| Formula | Symmetry | Case | Functional | Remark | Result |
|---|---|---|---|---|---|
| COTi2(0001) surface | R3m | Ti termination above C | r2SCAN | - | work function 4.70 eV |
| In2SeTe2 | Cc | V_{In} center, Wyckoff site 4a, x = 0, y = 0.09, z = 0 | r²SCAN+rVV10 with HSE06 band edges | - | transition level above valence band (+1/-1) 0.46 eV; transition level below conduction band (+1/-1) 1.22 eV; transition level above valence band (-1/-3) 1.38 eV; transition level below conduction band (-1/-3) 0.30 eV |
| YAG (Al5O12Y3) | Ia-3d | (110) facet, half a layer of Al termination above O | r2SCAN | - | filled surface states above valence top 1.29 eV; empty surface states below conduction bottom 0.65 eV; tensile surface stress averaged over directions -0.6 N/m |
| AgCd2AlS4 | I-42m | Al vacancy, in the growth that favours it most | r²SCAN with HSE06 band edges | further charges may be stable | formation energy with Fermi level at valence band top (charge -3) 7.67 eV |
| Cu2Eu3P4Zn2(10-11) surface | P-3m1 | Eu (out of EuP) termination above Cu, P (out of EuP) and P | r2SCAN | - | work function 2.73 eV |
| PdAs2O6 | P-31m | (0001) surface, ending in half a plane of Pd over 3 O | r2SCAN | - | outer atoms move out from slab middle (Pd) -0.42 Å |
| SrCo2(PO4)2 | P-1 | (001) surface, ending in Sr over O | r²SCAN+U | - | moment within spheres of topmost atoms (Co) 2.56 μB |
| Cu4TiS4 | I-42m | (102) surface, ending in Cu4TiS4 over Cu4TiS4, from the bulk band edges | HSE06 | - | ionization potential 5.71 eV |
| Ca2O8Ti3 | C2/m | Co_{Ti} center, Wyckoff site 2a, x = 0, y = 0, z = 0 | r²SCAN with HSE06 band edges | further charges may be stable | transition level above valence band (+1/0) 1.10 eV; transition level below conduction band (+1/0) 3.31 eV; transition level above valence band (0/-1) 2.12 eV; transition level below conduction band (0/-1) 2.29 eV; transition level above valence band (-1/-2) 3.42 eV; transition level below conduction band (-1/-2) 1.00 eV |
| CaGeO5Si | C2/c | Li_{Ca} center | r²SCAN with HSE06 band edges | further charges may be stable | transition level above valence band (0/-1) 1.55 eV; transition level below conduction band (0/-1) 4.17 eV |
| beta-N4Si3 | - | B_{Si}-Ge_{Si} pair | PBE0 | some electrons of B_Si–Ge_Si(-3) may be the host's own | binding energy (positive if they attract) (B_Si(-1) + Ge_Si(-2) → B_Si–Ge_Si(-3)) -0.75 eV |
| BaP10 | Cmc21 | (010) surface, ending in BaP over 2 P, from the bulk band edges | r2SCAN | - | electron affinity 2.82 eV |